First-principles data

compound, space group, system, functional, vacancy-mediated V migration barrier (MLIP) [eV]
V6ReSi, Pm-3, "ion: V, by: vacancy, directions: 1", a learned potential (on structures that it relaxed and DFT didn't), 1.26